DFT results

H transfer from adsorbed CH$_{3}$OH to the surface, leaving adsorbed CH$_{3}$O, on Rh(111) already bearing 1.9 MeCp ligands per square nanometer, in-plane cell area 1.57 nm² by r2SCAN+rVV10//rev-vdW-DF2 (remark: not checked against measurements; the slab's lower magnetic state isn't used) → energy change of the surface reaction, each species adsorbed on its own -0.31 eV
conversion of surface-bound CH$_{3}$CH$_{2}$OH to surface-bound CH$_{3}$CHOH and one H adatom on Mo(110) with acac preadsorbed at an areal density of 2.3 nm⁻², 1.75 nm² cell, acac: acetylacetonate by rev-vdW-DF2 (remark: not checked against measurements; the layer has a lower arrangement that the search missed) → energy change of the surface reaction, each species adsorbed on its own -0.02 eV